| compound | space group | functional | result |
|---|---|---|---|
| tetragonal SrCuPS4 | No. 82 | r2SCAN+rVV10 shifted to the HSE06 gap | refractive index at long wavelengths 2.27; electronic permittivity 5.17; refractive index at 589 nm 2.40; birefringence at long wavelengths 0.201; birefringence at 589 nm 0.226; Abbe number 13 |
| orthorhombic Sc6PdC4 | No. 63 | r2SCAN meta-GGA | plasma frequency 2.28 eV; rms Fermi velocity 4.67 ×10⁵ m/s; resistivity times mean free path 47.5 ×10⁻¹⁶ Ω m²; lowest plasma frequency 0.15 eV; highest plasma frequency 3.93 eV; resistivity times mean free path along best axis 16.0 ×10⁻¹⁶ Ω m² |
| orthorhombic La3Rh | No. 62 | r2SCAN meta-GGA | mean Bader basin volume (La) 31.8 Å³; mean Bader basin volume (Rh) 31.4 Å³ |
| monoclinic C10H14N4O2 | No. 9 | r2SCAN+rVV10 | nearest neighbours (H–O) 1.00 Å; nearest neighbours (H–N) 1.02 Å; nearest neighbours (C–H) 1.08 Å; nearest neighbours (C–O) 1.25 Å; nearest neighbours (C–N) 1.36 Å; nearest neighbours (C–C) 1.39 Å |